DFT results

formula; space group; functional; result
Ba3Al4O9; P-1; DFT (r2SCAN); "elastic constant (C24) -9.7 GPa; elastic constant (C25) -10.4 GPa; elastic constant (C26) 1.8 GPa; elastic constant (C34) -5.5 GPa; elastic constant (C35) 6.3 GPa; elastic constant (C36) -5.0 GPa"
AgAuIn2O4; P-6m2; DFT (r2SCAN); "elastic constant (C11) 183 GPa; elastic constant (C12) 78.1 GPa; elastic constant (C13) 99.4 GPa; elastic constant (C33) 335 GPa; elastic constant (C44) 12.1 GPa"
monoclinic Al2Si2O7; C2/m, no. 12; DFT (r2SCAN); elastic constant (C46) -21.4 GPa
cubic La3Bi5O12; I-43m, no. 217; DFT (r2SCAN); "elastic constant (C11) 112 GPa; elastic constant (C12) 27.4 GPa; elastic constant (C44) 31.3 GPa"
tetragonal YScPdZn; P4mm, no. 99; DFT (r2SCAN); "elastic constant (C11) 131 GPa; elastic constant (C12) 67.8 GPa; elastic constant (C13) 64.0 GPa; elastic constant (C33) 129 GPa; elastic constant (C44) 35.6 GPa; elastic constant (C66) 47.4 GPa"
cubic TiNbMn2; Fm-3m, no. 225; DFT (r2SCAN); "elastic constant (C11) 357 GPa; elastic constant (C12) 99.9 GPa; elastic constant (C44) 54.4 GPa"
TiV2P; Cmcm; DFT (r2SCAN); "elastic constant (C44) 112 GPa; elastic constant (C55) 123 GPa; elastic constant (C66) 98.2 GPa"
triclinic Y4MgMn3O12; P-1, no. 2; r2SCAN+U; "elastic constant (C11) 288 GPa; elastic constant (C12) 122 GPa; elastic constant (C13) 124 GPa; elastic constant (C22) 266 GPa; elastic constant (C23) 146 GPa; elastic constant (C33) 266 GPa"